crystal	space group	system	method	remark	result
Au2CuSn3(110) slab	Cmcm, orthorhombic	film thickness 8.3 Å	SG4	-	electronic DOS in a window of about ±0.2 eV centered on the Fermi energy 0.442 states/eV per atom
Ti4TaRu5	P4/mmm, tetragonal	-	GAM	doubtful	electronic DOS in a window of about ±0.2 eV centered on the Fermi energy 0.419 states/eV per atom
Co3Ni2Ag(11-20) slab	P-6m2, hexagonal	film thickness 3.8 Å	DFT-PBEsol	-	electronic DOS in a window of about ±0.2 eV centered on the Fermi energy 1.253 states/eV per atom; spin polarization near EF -74.62 %; largest local magnetic moment (spin contribution) 1.954 μ_B
ScPtIn2(100) slab	I4/mmm, tetragonal	film thickness 4.5 Å	DFT (LDA)	doubtful	electronic DOS in a window of about ±0.2 eV centered on the Fermi energy 0.733 states/eV per atom
NbPdZn2(110) slab	P4/mmm, tetragonal	film thickness 8.1 Å	rMS-RPBEl	doubtful	electronic DOS in a window of about ±0.2 eV centered on the Fermi energy 0.647 states/eV per atom
CaMnRhP2	I-4m2, tetragonal	-	PBEsol+SOC	-	electronic DOS in a window of about ±0.2 eV centered on the Fermi energy 0.432 states/eV per atom
LaPt2Zn2	I4/mmm	(100) surface, 4.0 Å film	HISS	doubtful	electronic DOS in a window of about ±0.2 eV centered on the Fermi energy 0.287 states/eV per atom
Zr5Mo	P4/mmm, tetragonal	-	SOGGA	-	electronic DOS in a window of about ±0.2 eV centered on the Fermi energy 1.605 states/eV per atom
Ba4Ag2N	-	(010) film, about 12 Å thick (on the ordered crystal's own axes), with Pb for the outermost Ba	DFT-HSE06	-	electronic DOS in a window of about ±0.2 eV centered on the Fermi energy 0.527 states/eV per atom
SrNi3Ge2(10-10) slab	P63/mmc, hexagonal	film thickness 3.5 Å	HISS	-	electronic DOS in a window of about ±0.2 eV centered on the Fermi energy 0.663 states/eV per atom
Ti3AgTe6	R-3	(11-20) surface, 6.6 Å film	DFT-HSE06	-	electronic DOS in a window of about ±0.2 eV centered on the Fermi energy 0.458 states/eV per atom
ZrTiCu	-	(110) film, about 9 Å thick, with Li for the outermost Cu	DFT-HSE06	-	electronic DOS in a window of about ±0.2 eV centered on the Fermi energy 0.476 states/eV per atom; spin polarization near EF -16.81 %; largest local magnetic moment (spin contribution) 1.362 μ_B